Simulation summary

Formula, Symmetry, experiment, Method, Result
HfF4, P42/m, -, r2SCAN shifted to the HSE06 gap, refractive index for 589 nm light polarised normal to the c axis 1.60; c-axis refractive index at 589 nm 1.59
InF3, Pnma, InF3 (R-3c): band gap 8.2 eV, HSE06 hybrid DFT, calculated electronic band gap 6.4 eV
Cu3NiTi8S16, R3m, -, r2SCAN meta-GGA, magnetic moment at the Ni site -0.31 μB
TiVO4, Cm, -, HSE06 hybrid DFT, largest unsigned sphere-projected magnetic moment among vanadium sites 0.75 μB